First-principles data

When the Hf6CuAs2 (10-10) surface in P-62m (12.7 Å thick film) is calculated with DFT-HSE06, the theoretical band-gap energy is 0.00 eV.

When Mg2YCu9 in R-3m is calculated with DFT-r2SCAN, the formation energy is -0.17 eV atom⁻¹.

We ran DFT-r2SCAN on the point defect B_{C} (site 2 of 2) in Zr5C3Sn2 in C2/m (sublattice concentration 1/9) and found that its near-Fermi-level density of states (DOS, window half-width ≈ 0.4 eV) is 0.279 states/eV per atom.

We ran DFT-r2SCAN on Sc4SnGeO4 in Cmmm and found that its near-Fermi-level density of states (DOS, window half-width ≈ 0.4 eV) is 0.178 states/eV per atom.

When Hf5Ti3Ru2 in P1 is calculated with PET-MAD-S 1.6 (machine-learned potential), the transverse acoustic velocity vT in polycrystalline form is 2.276 km/s and the Debye temperature from elastic wave velocities is 285.5 K.

When the (010) surface of CaMgNi2In4 in Amm2 (6.3 Å film) is calculated with DFT-PBEsol, the theoretical band-gap energy is 0.00 eV.

We ran rSCAN on the neutral point defect V_{Sn} (site 2 of 8) in Sn8Si7C in P1 (vs. pure elements, 32 atoms/cell) (remark: doubtful: it includes the strain energy of another functional's geometry) and found that its E_form is 1.59 eV.

We ran v2-sregTM on CoAuIn in P3m1 and found that its magnetic moment is 0.39 μB/atom.